First-principles data

When Ga<sub>4</sub>CoMn<sub>3</sub> (P4/mmm) (+2% equibiaxial strain in (110)) is calculated with PBEsol+DMFT, the largest long-lived d-shell local moment in the paramagnetic state is 2.723 μ_B and the largest unscreened (instantaneous) d-shell local moment is 3.088 μ_B.

We ran PBEsol+DMFT on CdLi<sub>2</sub>Co<sub>6</sub>Si<sub>3</sub> (Cmmm) (in the Co<sub>6</sub>Zn<sub>2</sub>CdSi<sub>3</sub> lattice) and found that its largest long-lived d-shell local moment in the paramagnetic state is 0.205 μ_B, its largest unscreened (instantaneous) d-shell local moment is 1.337 μ_B and its effective mass enhancement is 1.512.